Calculated properties

Formula; Symmetry; Case; Method; Remark; Result
diamond cubic Si; Fd-3m; Rh on Si's site, neutral, 1 unpaired electron; PBEsol (partly with r2SCAN force constants) + T-matrix and Boltzmann transport; "the same calculation in r2SCAN missed its lab check; leaves out scattering by the defect's spin or reorientation; rough, as its electronic state depends on the k-points"; "300 K lattice thermal conductivity at a defect density of 1E17 cm-3 129 W m⁻¹ K⁻¹; κ_lat(300 K) at a defect concentration of 1×10¹⁸ cm⁻³ 119 W m⁻¹ K⁻¹; κL at room temperature with 1 × 10¹⁹ defects/cm³ 88.9 W m⁻¹ K⁻¹; κL at room temperature with 1 × 10²⁰ defects/cm³ 44.1 W m⁻¹ K⁻¹"
zinc-blende ZnSe; F-43m, #216; P at the Se position (PSe), q = -1, defect density 1×10²⁰ cm⁻³, without phonon-carrier scattering; r2SCAN + T-matrix and Boltzmann transport; this method missed its lab check on dopants that give free carriers; κL (300 K, defect mass perturbation only) 17.2 W m⁻¹ K⁻¹